Simulation summary

formula & space group & system & method & result \\
\hline
NbMoAl$_{6}$ & P4/mmm & -4.5% strain applied along the [001] axis & optB88-vdW & cell volume per atom 15.2 Å3/atom \\
FeCo$_{5}$Ga$_{4}$ & P4/mmm & - & DFT (PBEsol) & unit-cell edge length a 2.837 Å; lattice parameter c 14.14 Å; theoretical density 9.182 g/cm3; average nearest-neighbor distance ⟨d$_{NN}$⟩ 2.447 Å; smallest first-neighbour distance of iron 2.417 Å; maximum first-shell Fe–neighbour separation r$_{max}$ 2.417 Å \\